DFT results

| Crystal | Case | Theory | Remark | Domain wall width w_shear (FK model) [nm] |
|---|---|---|---|---|
| two parallel WSi2N4 layers sliding from AbBcBbA BcCaCcB to AbBcBbA CaAbAaC registry | biaxial strain of +4%, stacking sequence read from the bottom up, capital letters denote anions | r²SCAN+rVV10 | this method missed its lab check | 6.23 |
| a bilayer of α-In2Se3-type In2S3 (fourfold side down) on α-In2Se3-type In2S3 (fourfold side up) sliding from AcBbA BcCaB to AcBbA CaAbC stacking | at -2% biaxial strain, sites lettered from the bottom, anions in capitals | LDA | the same calculation in r2SCAN+rVV10 missed its lab check; a layer's own planes slip at some shifts, so it may keep its form only by symmetry | 3.66 |
| MoSSe bilayer undergoing AbA BcB → AbA CaC interlayer sliding, layers S-Mo-Se (lower) and Se-Mo-S (upper) counted from the bottom | biaxial strain of +4%, stacking sequence read from the bottom up, capital letters denote anions | LDA | the same calculation in r2SCAN+rVV10 missed its lab check | 3.06 |
| CaI2 bilayer with antiparallel layers shifting laterally from AbC AcB to AbC BaC stacking order | site order: bottom to top, uppercase = anion | LDA | the same calculation in r2SCAN+rVV10 missed its lab check | 2.80 |